First-principles data

magnesium tungsten nitride (Mg<sub>3</sub>WN<sub>4</sub>) [Pmn2<sub>1</sub>] (wavelength: 589) was studied in HSE06 with independent particles, where its optical absorption coefficient at 589 nm (HSE06 bands) equals 0 per μm, its HSE06 high-frequency dielectric constant in the independent-particle approximation equals 4.67 and its Abbe number ν<sub>d</sub> calculated with HSE06 bands equals 25.4.